compound & symmetry & case & functional & result \\
\hline
Al$_3$N$_2$As & P3m1 & at the lattice parameters of Al$_3$N$_2$P & LDA+SOC & D(E) averaged from about 0.2 eV below to about 0.2 eV above E$_F$ 0.172 states/eV per atom \\
Ca$_2$Rb$_2$Cl$_5$Br & Cmmm & - & PET-MAD-S 1.6+D3(BJ) (machine-learned potential) & V/N 31.3 A^3/atom \\
Sr3Ti2SnO9 & P4/mmm & +1.2% uniaxial strain along [100] & MACE-MPA-0 (machine-learned potential) & V/N 12.9 A^3/atom \\
ordered Hg$_{0.5}$Cd$_{0.5}$Se & P3m1 & under 2 GPa & MACE-MPA-0 (machine-learned potential) & lowest zone-centre optic mode frequency (negative when imaginary) 23.89 cm⁻¹ \\